CrBiS2 (space group C2/m, monoclinic)
functional: HSE06
calculated energy gap: 0.00 eV

ordered Mg0.25Hg0.75S0.625Se0.375 (space group P3m1, trigonal), biaxially strained by +2.4% in the (11-20) plane, cell otherwise fixed
functional: r2SCAN
calculated energy gap: 0.00 eV

Ca2Al2O5 (space group Immm)
functional: PBEsol
calculated energy gap: 2.18 eV

VPtAl (space group P63/mmc, hexagonal), at the lattice parameters of MnPtAl
functional: LDA
calculated energy gap: 0.00 eV

Fe4CoNi3 (space group P4mm, tetragonal), biaxially strained by +3% in the (100) plane, cell otherwise fixed
functional: PBEsol
calculated energy gap: 0.00 eV

silicon(IV) oxide (space group Cc, monoclinic), biaxially strained by +1.5% in the (001) plane, cell otherwise fixed
functional: r2SCAN0
calculated energy gap: 8.40 eV
expt.: unstrained SiO2 (quartz, P3121): band gap 9.0 eV (approximate)

KRhSe2 (space group R-3m, rhombohedral), uniaxial [0001] strain of +2%
functional: HSE06
calculated energy gap: 1.83 eV

Ta3Os (space group Pm-3n, cubic)
functional: LDA (VWN)
calculated energy gap: 0.00 eV

In2Hf2O7 (space group C2/m, monoclinic), at the lattice parameters of Ga2Hf2O7
functional: GW (G0W0 from HSE06)
calculated energy gap: 3.53 eV

lead orthogermanate (space group I4/mmm, tetragonal)
functional: LDA
calculated energy gap: 1.19 eV

ordered Mg0.5Hg0.5S0.875Se0.125 (space group P3m1, trigonal)
functional: HSE06
calculated energy gap: 1.47 eV

TaCo4Al3 (space group P4/mmm, tetragonal)
functional: HISS
calculated energy gap: 0.00 eV

ordered Sn0.2Ge0.4Si0.4 (space group Imm2, orthorhombic), uniaxial [100] strain of +3%
functional: r2SCAN
calculated energy gap: 0.00 eV

Mg3CrO6 (space group R3, rhombohedral)
functional: r2SCAN
calculated energy gap: 0.91 eV

W3TaS2Se4Te2 (space group P3m1)
functional: HSE06+D3(BJ)
calculated energy gap: 0.00 eV

CdAl4As2P2S (space group Pm, monoclinic)
functional: rMGGAC
calculated energy gap: 2.13 eV

SnHBr3 (space group P63, hexagonal)
functional: revM06
calculated energy gap: 6.18 eV

NaNbWO6 (space group P-421m, tetragonal), (001) biaxial strain, ε = -1%
functional: HSE06
calculated energy gap: 3.92 eV

CoAg4Al3 (space group R3m, rhombohedral), antiferromagnetic order between adjacent (0001) planes
functional: N12
calculated energy gap: 0.00 eV

CO2 (space group P42/mnm), started as P41212
functional: evGW0@r2SCAN
calculated energy gap: 10.91 eV

La3TaS7 (space group Cmcm, orthorhombic), (001) biaxial strain, ε = +1%
functional: M06-2X
calculated energy gap: 4.42 eV

HgIn4P4Te (space group R3m)
functional: SCAN
calculated energy gap: 0.00 eV

C3H5Br5NNb (space group Pna21, orthorhombic), at the lattice parameters of C3H5Cl5NNb
functional: LDA
calculated energy gap: 1.51 eV

KAgHgS2 (space group P1, triclinic)
functional: LDA
calculated energy gap: 0.50 eV